Simulation summary

one-shot HSE06 on r2SCAN+rVV10 orbitals and geometries predicts that a substrate-free film comprising 5 (111) cation planes of the cubic HfO₂ crystal (P4̄3m) (at -4.5% biaxial strain, bare, held to its symmetry) (remark: not checked against measurements; keeps its phase only while its symmetry is held; the k-mesh can miss a band edge) has an ionization potential (IP) on the positive-polarization side of 8.47 eV, an ionization energy of the negative polar surface of 8.10 eV, an electron affinity χ of the positively poled surface of 2.46 eV, an EA (negative polar face) of 2.08 eV and a computed band gap (counting any surface states) of 6.0 eV.